Formula; Symmetry; System; experimental value; Method; Remark; Result
rhombohedral zinc nitride; #166; -; Zn3N2 (Ia-3): formation enthalpy -22.18 kJ/mol (298 K); DFT (r2SCAN); -; formation energy -0.03 eV per atom
cubic NiGeTe(221) surface; #198; without spin polarization; -; DFT (r2SCAN); -; surface energy 0.68 J/m²
trigonal Tb6Zr6N11; #162; -; -; DFT (r2SCAN); -; "density 8.53 g/cm³; energy above competing phases 26 meV/atom; states at Fermi level 0.19 per eV per atom"
BeNi7Se15S; Cm; -; -; DFT (r2SCAN); -; "density 6.16 g/cm³; energy above competing phases 66 meV/atom; cohesive energy 3.54 eV/atom"
Y4HfNb2O12; C2/m; neutral Y vacancy, Y-rich; -; DFT (r2SCAN); -; formation energy 6.73 eV
tetragonal Tm2O2Te; #139; -; -; DFT (r2SCAN); 4f moments left out; magnetic moment 0.00 μB per atom
B14O; R3m; (11-20) surface; -; DFT (r2SCAN); -; ionization energy 5.31 eV
trigonal Ga2SiS2; #164; -; -; the study of doping limits (r²SCAN+rVV10, against HSE06's band edges); -; "p-type doping limit above the valence-band top -0.87 eV; n-type doping limit below the conduction-band bottom 0.80 eV"
monoclinic CsAc3SbAsTe2(11-3) surface; #10; -; -; r²SCAN+rVV10; -; surface energy 0.50 J/m²
orthorhombic Co3Ga4; #38; without spin polarization; -; DFT (r2SCAN); -; formation energy -0.13 eV per atom
CuHgBe2GaTe5; C2221; interstitial H; -; the study of a defect (r²SCAN+rVV10, against HSE06's band edges); -; defect's formation energy in mid-gap, under the growth that favours it 1.73 eV
trigonal Sr2Ca5Cd2Se3S6; #164; -; -; r²SCAN+rVV10; -; bulk modulus 62 GPa
Na2LiAgP2O7; C2221; -; -; hybrid DFT (HSE06); -; calculated band gap 4.80 eV
CsLiB2C14; Amm2; -; -; DFT (r2SCAN); -; magnetic moment 0.00 μB per atom
rhombohedral antimony triselenide; #166; -; Sb2Se3 (orthorhombic, Pnma): band gap 1.2 eV; G0W0 with spin-orbit coupling; -; calculated band gap 0.21 eV
cubic CsInF3; #225; -; -; hybrid DFT (HSE06); -; calculated band gap 3.87 eV
monoclinic Cu2BeSiTe4; #7; -; -; hybrid DFT (HSE06); -; formation energy -0.28 eV per atom
RbBa2AgHg2Se2S2F2; C2/m; (010) surface; -; DFT (r2SCAN); -; ionization energy 2.91 eV
tetragonal Li2CdSnSe4(103) surface; #121; -; -; r²SCAN+rVV10; -; surface energy 0.60 J/m²
trigonal Sc2In4O9; #165; -; -; DFT (r2SCAN); -; "binding energy of a hydrogen-like donor 27.0 meV; orbital radius of a hydrogen-like donor 18.7 Å; static permittivity that screens a point charge 14.1"
CuBe3; P-4m2; -; -; DFT (r2SCAN); -; volume 8.7 Å³ per atom
PbAl2S3; P-31m; -; -; DFT (r2SCAN); -; "shear modulus 21 GPa; Young's modulus 54 GPa"
monoclinic K3Na3Bi7Te14; #6; -; -; r²SCAN+rVV10; -; bulk modulus 30 GPa
orthorhombic Cd3BeTe4; #31; -; -; r²SCAN+rVV10; -; formation energy -0.49 eV per atom